DFT results

Formula  Symmetry  Method  Result
rhombohedral SrTaN2  R-3m  DFT-r2SCAN  root mean square Fermi velocity 6.26 10⁵ m/s; a-axis plasma frequency 5.51 eV; plasma frequency along the b axis 5.51 eV; ħω_p,c 4.17 eV
Ti3GeC2  P63/mmc  DFT-r2SCAN  root mean square Fermi velocity 5.20 10⁵ m/s; ratio of the second-smallest to the smallest plasma frequency 1.1
tetragonal ZnGa3Al4  P4/mmm  DFT-r2SCAN  root mean square Fermi velocity 15.76 10⁵ m/s; a-axis plasma frequency 12.04 eV; plasma frequency along the b axis 12.04 eV; ħω_p,c 11.57 eV
cubic CuAuBe2  Fm-3m  DFT-r2SCAN  root mean square Fermi velocity 12.79 10⁵ m/s; a-axis plasma frequency 9.38 eV; plasma frequency along the b axis 9.38 eV; ħω_p,c 9.38 eV
orthorhombic ordered CuSiAs1.5P0.5  Pmn21  DFT-r2SCAN  root mean square Fermi velocity 4.17 10⁵ m/s; a-axis plasma frequency 3.91 eV; plasma frequency along the b axis 2.98 eV; ħω_p,c 2.77 eV
trigonal Pd2Ga2Al  P-3m1  DFT-r2SCAN  root mean square Fermi velocity 9.52 10⁵ m/s; a-axis plasma frequency 6.15 eV; plasma frequency along the b axis 6.15 eV; ħω_p,c 5.20 eV
Sn5Sb2  R-3m  DFT-r2SCAN  root mean square Fermi velocity 12.94 10⁵ m/s; a-axis plasma frequency 9.77 eV; plasma frequency along the b axis 9.77 eV; ħω_p,c 6.28 eV
orthorhombic V4CrRu  Cmmm  DFT-r2SCAN  root mean square Fermi velocity 5.68 10⁵ m/s; a-axis plasma frequency 5.82 eV; plasma frequency along the b axis 4.84 eV; ħω_p,c 5.36 eV